* (La, W) co-doped monoclinic Hf0.5Zr0.5O2 (P21/c) with 12.5% La and 6.25% W on the cation sites, stress-free, one quasi-random Hf13Zr13La4W2O64 cell: DFT-LDA (remark: not checked against measurements; the monoclinic phase is strongly distorted) smallest of the three pseudocubic lattice parameters 5.121 Å, median of the three pseudocubic lattice parameters 5.163 Å, max(apc, bpc, cpc) 5.379 Å
* monoclinic (P21/c) Hf0.5Zr0.5O2 with Bi on 12.5% of the cation sites and compensating vacancies on 3.12% of the O sites, stress-free, one quasi-random Hf14Zr14Bi4O62 cell: r2SCAN+rVV10 (remark: not checked against measurements) smallest of the three pseudocubic lattice parameters 5.181 Å, median of the three pseudocubic lattice parameters 5.208 Å, max(apc, bpc, cpc) 5.405 Å
* Dy-doped tetragonal (P42/nmc) ZrO2 with Dy on 6.25% of cation sites and compensating vacancies on 1.56% of O sites, stress-free, one quasi-random Zr30Dy2O63 cell: GGA-PBEsol (remark: not checked against measurements) smallest of the three pseudocubic lattice parameters 5.085 Å, median of the three pseudocubic lattice parameters 5.093 Å, max(apc, bpc, cpc) 5.160 Å
* polar o-Hf0.5Zr0.5O2 with 6.25% of the cations replaced by Y and 1.56% of the O sites left vacant as compensation, clamped to the polar phase's (001) plane at +2% biaxial strain, in its own lowest orientation, one quasi-random Hf15Zr15Y2O63 cell: r2SCAN+rVV10 (remark: not checked against measurements) smallest of the three pseudocubic lattice parameters 4.997 Å, median of the three pseudocubic lattice parameters 5.156 Å, max(apc, bpc, cpc) 5.368 Å
* niobium- and nitrogen-doped tetragonal HfO2 (space group P42/nmc) with Nb on 12.5% of the cation sites and N on 6.25% of the anion sites, stress-free, one quasi-random Hf28Nb4O60N4 cell: HSE (remark: not checked against measurements; the tetragonal cell is distorted, and is tetragonal only on average) smallest of the three pseudocubic lattice parameters 5.055 Å, median of the three pseudocubic lattice parameters 5.065 Å, max(apc, bpc, cpc) 5.224 Å
* Sc-doped tetragonal (P42/nmc) Hf0.5Zr0.5O2 with Sc on 6.25% of cation sites and compensating vacancies on 1.56% of O sites, clamped to the polar phase's (001) plane at -3% biaxial strain, in its own lowest orientation, one quasi-random Hf15Zr15Sc2O63 cell: r2SCAN+rVV10 (remark: not checked against measurements) smallest of the three pseudocubic lattice parameters 4.889 Å, median of the three pseudocubic lattice parameters 5.084 Å, max(apc, bpc, cpc) 5.208 Å
* antipolar orthorhombic Pbca HfO2 with a cerium cation fraction of 6.25%, clamped to the polar phase's (111) plane at -3% biaxial strain, in its own lowest orientation, one quasi-random Hf30Ce2O64 cell: GGA-PBEsol (remark: not checked against measurements) smallest of the three pseudocubic lattice parameters 4.976 Å, median of the three pseudocubic lattice parameters 5.019 Å, max(apc, bpc, cpc) 5.176 Å
* m-ZrO2 (space group P21/c) with substitutional Ga at 12.5% of cation sites and F at 6.25% of anion sites, stress-free, one quasi-random Zr28Ga4O60F4 cell: GGA-PBEsol (remark: not checked against measurements) smallest of the three pseudocubic lattice parameters 5.115 Å, median of the three pseudocubic lattice parameters 5.147 Å, max(apc, bpc, cpc) 5.335 Å